Computed values

WAu3 (Fm-3m) by PET-OMat-S (machine-learned potential) (remark: doubtful: the cell and its end members may not have kept one structure) -> mixing energy relative to Au and W in the Im3̄m structure 507.7 meV per atom